Al-for-Cu substitution at the metastable Σ5 (310)[001] STGB of θ-CuAl2, substituting for Cu 2.7 Å from the boundary plane, one antisite atom per 0.91 nm² / DFT-r2SCAN (remark: not checked against measurements) / segregation energy relative to a substitutional site in bulk CuAl2 (negative = favorable segregation): -0.07 eV